We ran PBE0-D3(BJ)//ωB97X-D3(BJ) on gaseous AsPhCl2 (name: dichloro(phenyl)arsine) (remark: not checked against measurements) and found that its vertical ionization energy is 9.35 eV, its IE_ad is 8.86 eV, its vertical electron affinity is 0.31 eV, its AEA is 1.60 eV and its vertical electron detachment energy of the anion is 3.45 eV.
When gaseous SiH4 (name: silane) is calculated with ωB97M-V//ωB97X-D3(BJ), the vertical ionization energy is 12.59 eV.
We ran CCSD(T)//ωB97X-D3(BJ) on gaseous H2 (name: hydrogen) and found that its vertical ionization energy is 16.39 eV and its IE_ad is 15.38 eV.
We ran B2GP-PLYP-D3(BJ)//ωB97X-D3(BJ) on gaseous PH2(iPr) (name: isopropylphosphine) and found that its vertical ionization energy is 9.25 eV.